Calculated properties

## bare (110) face of RuAl, W atom (in Cl3OW; bonded to O and 3 Cl, and to 2 Ru and Al of the surface) of reacted WOCl4 (split into Cl3OW (on Al and Ru) and Cl (on Al and Ru)), adsorbed at an areal density of 1.00/nm²
PBEsol ΔSCF on r2SCAN+rVV10 geometries results
remark: not checked against measurements; other products may be lower; less sure for a transition metal in a compound
ΔBE(W 4f7/2) vs. W bonded to O and 4 Cl in WOCl4(g) (adsorbate-free surface work function added): -4.81 eV

## bare (110) face of InP, Hf atom (in Cl3Hf; bonded to 3 Cl, and to P of the surface) of the adsorbed product of the step HfCl4 → HfCl3* + Cl*, adsorbed at an areal density of 0.68/nm²
PBEsol ΔSCF on r2SCAN+rVV10 geometries results
remark: not checked against measurements; the product may have lower forms; less sure, as electrons probably drifted into a level that the hole pulls down; less sure for a transition metal in a compound
Hf 4f7/2 binding energy shift relative to Hf bonded to 4 Cl in gas-phase HfCl4: -2.18 eV

## gaseous SiBr(OMe)2, name: bromodimethoxosilicon
ωB97M-V without VV10//ωB97X-D3(BJ) results
dipole moment μ: 0.73 D

## pair of neutral Rb and Zr atoms in vacuum, ΔE = E_pair − ΣE_atom, lowest electronic state identified
scalar-relativistic r2SCAN results
remark: not checked against measurements; r2SCAN's free Zr atom has a configuration that isn't the lowest in CCSD(T)
interatomic potential at 1.8 Å: 9.752 eV
interatomic potential at 2 Å: 4.451 eV
interatomic potential at 2.2 Å: 1.979 eV
interatomic potential at 2.4 Å: 0.819 eV
interatomic potential at 2.6 Å: 0.215 eV
interatomic potential at 2.8 Å: -0.150 eV

## unsupported (001) nanosheet comprising 6 cationic layers of orthorhombic Pbcn-Hf0.5Zr0.5O2, Miller indices referred to a 5.0 × 5.7 × 5.2 Å cell, alternating Hf and Zr planes, clean surface
r2SCAN+rVV10 results
remark: not checked against measurements
mean bond length in cation plane 1 from each surface, averaged over both sides: 2.024 angstrom
mean bond length in cation plane 2 from each surface, averaged over both sides: 2.084 angstrom
mean bond length in cation plane 3 from each surface, averaged over both sides: 2.090 angstrom

## bond scission in cyclo[C(C(CH)(CH3))CHCHC(CH3)CHCH]* that forms cyclo[C(C(CH)(CH3))CHCHC(CH2)CHCH]* and an adatom of H on Ru(10-11)
harmonic transition-state theory on r2SCAN+rVV10//rev-vdW-DF2 results
remark: the same calculation in rev-vdW-DF2 missed its lab check on barriers
log10(k_f/s⁻¹) at 200 °C: 13.0
log10(k_f/s⁻¹) at 300 °C: 13.1
log10(k_f/s⁻¹) at 400 °C: 13.1
log10 of the site-normalized backward rate constant in s⁻¹ at unit coverages, 300 °C: 6.0

## hafnium-alloyed rutile TiO2 containing 1 Hf in place of Ti per 8 formula units, (110) film with in-plane lattice parameters fixed to those of SnO2, P1 symmetry, ideal rutile axes ordered a ≤ b
DFT-PBEsol results
remark: not checked against measurements; functionals give different space groups; for one orientation of the dopants
length of lattice vector a: 4.619 angstrom
lattice parameter b: 4.621 angstrom
unit-cell edge length c: 3.211 angstrom
volume per f.u.: 34.17 Å³
greatest deviation of any interaxial angle from 90°: 4.5 deg

## the gas-phase reaction SiCl4 + HF → SiFCl3 + HCl
r2SCAN-D4//PBE0-D3(BJ) results
ΔH_rxn at 298 K: -54.0 kJ/mol

## interstitial O in amorphous In-Ga-Zn oxide (In:Ga:Zn = 3:1:2), at a site where it rests at charge 0 as a peroxide ion, with O bonded to Ga at 1.95 Å, Zn at 2.38 Å, and O bonded to Zn at 1.98 Å, In at 2.40 Å, In at 2.50 Å
HISS results
remark: a learned potential made the glass; not checked against measurements, and a related check on crystals missed; a single hole may be bound too weakly; one site in one model; includes a lasting rearrangement of the glass
correlation energy U: -0.71 eV

## 3C-SiC (space group F-43m), Rh on C's site, charge +1, no free-carrier scattering, 1e20 defects/cm³
PBEsol (partly with r2SCAN force constants) + T-matrix and Boltzmann transport results
remark: the same calculation in r2SCAN missed its lab check on dopants that give free carriers; the defect's scattering is probably a little low; may not be converged in the phonon mesh; from a small supercell, whose images affect the defect strongly
κ_lat at 300 K with boundary scattering (L = 20 nm): 29.1 W/m-K
κ_lat at 300 K with boundary scattering (L = 100 nm): 65.2 W/m-K
κ_lat at 300 K with boundary scattering (L = 1000 nm): 112 W/m-K

## (Mg, Zr)-codoped wurtzite AlN (12.5% and 12.5% of cation sites, respectively) with alternating doped and undoped basal planes, unstrained Al36Mg6Zr6N48 supercell
DFT-PBEsol results
static dielectric tensor component ε_11 = ε_22 at constant strain (3 ∥ c): 9.75
clamped static relative permittivity along the c axis: 11.72

## substitutional Cl at a lattice site 4.0 Å below the stepped Mo(321) surface
BEEF-vdW on rescaled rev-vdW-DF2 geometries results
remark: the same calculation in rev-vdW-DF2 missed its lab check on pure metals
Cl-for-Mo substitutional energy with μ(Cl) = E(HCl, gas) − ½E(H2, gas) and μ(Mo) = E(solid Mo) per atom: 4.04 eV

## an extra Cu atom in hydrogenated amorphous silicon carbonitride (SiCN:H) with 21% H, charge +1, Fermi level at mid-gap, mean over cells' lowest sites
HSE06 on r2SCAN geometries results
remark: not checked against measurements; the glass is a bond-switching model; the guest binds to a flaw of the glass in some cells; the glass settled further in some cells
solution energy relative to a free Cu atom: -2.31 eV

## hexagonal Co (space group P63/mmc), substrate-free layer, 1.19 nm thick, parallel to the (0001) plane, 6-atomic-layer-thick film
DFT-PBEsol results
remark: this method missed its lab check on elements' work functions
WF: 5.13 eV

## amorphous InGaZnO4 cooled from the melt at 270 K/ps, O atom (bonded to 1 In and 2 Ga; 3.28 Å from the defect) at interstitial H (charge +1; as a hydroxyl; nearest metals Zn at 2.3 Å, Zn at 2.4 Å, Ga at 2.5 Å, Ga at 2.8 Å and In at 3.2 Å)
DFT-r2SCAN results
remark: not checked against measurements; a learned potential made the glass; without the cell's charged background, about 0.2 eV higher per unit of positive charge; with the core hole its sign may differ
initial-state O 1s core-level binding energy shift relative to the O average in the defect-free film: 0.68 eV
initial-state chemical shift of the O 1s XPS binding energy from the same atom's defect-free value: 0.01 eV

## the reaction Ir(acac)2* → Ir(acac)* + acac* on Al/Ir-terminated IrAl(110), acac: acetylacetonate
harmonic transition-state theory on RPBE//rev-vdW-DF2 results
remark: DFT didn't follow the whole path
log10(k_f/s⁻¹) at 200 °C: -0.3
log10(k_f/s⁻¹) at 300 °C: 2.3
log10(k_f/s⁻¹) at 400 °C: 4.1
log10 of the site-normalized backward rate constant in s⁻¹ at unit coverages, 300 °C: -1.9

## CHCCHCHCHC* on Rh(211)
RPBE//rev-vdW-DF2 results
remark: the same calculation in rev-vdW-DF2 missed its lab check
E_f (vs. CH4(g), H2(g)): 7.32 eV

## a-SiO2 terminated by OH at an areal density of 4.1 nm⁻², band of the O-H stretch of hydrogen-bonded OH bonded to Si (the lower in wavenumber of 2 such; one mode per cell) at the reacting site after the step O-H* + O-Hf(C5H5)(NMe2)2* → (O)2Hf(C5H5)(NMe2)* + HNMe2 (earlier: HfCp(NMe2)3 binds at O-H and loses NMe2 as HNMe2), lateral cell size 1.5 nm²
rev-vdW-DF2 results
remark: such values missed their lab check in r2SCAN+rVV10; one small patch, and a learned potential made the glass; the product may have lower forms
harmonic wavenumber: 3047 1/cm

## gaseous Ti(OtBu)2, name: bis(tert-butoxo)titanium
B2GP-PLYP-D3(BJ)//ωB97X-D3(BJ) results
remark: not checked against measurements
first vertical ionization energy: 6.27 eV
IP_ad: 6.05 eV

## a-Si:H with 10 at.% H (H12Si108 model), one N2 molecule, one cell's permeation bottleneck, inside a ring of 11 Si, center 1.28 Å from the nearest original glass atom position, tightest contact 2.22 Å from N to H
PBE0-D3(BJ) on r2SCAN+rVV10 geometries results
remark: not checked against measurements; a learned potential made the glass; for the intact gas, which may also react with the glass; the gas is partly an ion, which semilocal DFT favours
permeation activation energy E_P (maximum along the most favorable pathway through the glass, measured from the free gas): 2.43 eV
diffusion barrier (highest point on the lowest-barrier path through the glass, relative to the lowest-energy site): 2.07 eV

## a-In–Ga–Zn–O with cation ratio In:Ga:Zn = 3:2:1, In atom (with a share of the trapped electrons; neighbours O at 2.16, 2.18, 2.20, 2.22 and 2.33 Å; nearest metal Zn at 3.13 Å; 1.8 Å from the defect) at an O vacancy (charge 0; the missing O was bonded to 2 In and 1 Ga; nearest metals In at 1.7 Å, In at 1.8 Å, Ga at 2.4 Å, In at 3.0 Å and Ga at 3.4 Å)
LAK on r2SCAN geometries results
remark: such values missed their lab check, which had only other elements; a learned potential made the glass
indium-115 quadrupolar coupling C_Q: -142 MHz
η (EFG): 0.65

## pair of neutral Kr and Ba atoms in vacuum, lowest electronic state found, interaction energy divided by the bare nuclear Coulomb repulsion
scalar-relativistic r2SCAN results
remark: not checked against measurements
φ(r = 0.8 Å): 0.0165
φ(r = 0.9 Å): 0.0120
φ(r = 1 Å): 0.00899
φ(r = 1.1 Å): 0.00690
φ(r = 1.2 Å): 0.00533
φ(r = 1.3 Å): 0.00413

## amorphous In-Ga oxide (In:Ga = 1:2), random atom, defect-free
HSE06 ΔSCF on r2SCAN geometries results
remark: not checked against measurements; a learned potential made the glass
ΔBE(O 1s) vs. the defect-free film's O mean, avg. of the 5 sites bonded to 2 In + 1 Ga: -0.16 eV
ΔBE(O 1s) vs. the defect-free film's O mean, avg. of the 4 sites bonded to 2 In + 2 Ga: -0.12 eV
ΔBE(O 1s) vs. the defect-free film's O mean, avg. of the 3 sites bonded to 1 In + 2 Ga: -0.09 eV

## amorphous In-Zn oxide (In:Zn = 1:1), H atom (of a hydroxyl; nearest O at 0.976 and 2.06 Å; its O has Zn at 1.96 Å (which has 5 O), Zn at 2.05 Å (4 O), In at 2.25 Å (5 O)) at interstitial H (charge +1; as a hydroxyl; nearest metals Zn at 2.3 Å, Zn at 2.5 Å, In at 2.7 Å, Zn at 2.7 Å and In at 2.9 Å)
LAK on r2SCAN geometries results
remark: such values missed their lab check, which had only other elements; a learned potential made the glass; includes a lasting rearrangement of the glass
²H NMR quadrupolar coupling parameter C_Q: 0.264 MHz
η (EFG): 0.02